Simulation summary

DFT-r2SCAN run on Y3Sc5O12 (space group Pm) finished: magnetization M = 0.00 μ_B/atom
G₀W₀@HSE06 run on K2Mg3SiP4 (space group C222) finished: minimum direct energy gap Eg from HSE06-based G₀W₀ = 3.07 eV, minimum direct gap minus fundamental gap (G0W0 on HSE06) = 0.46 eV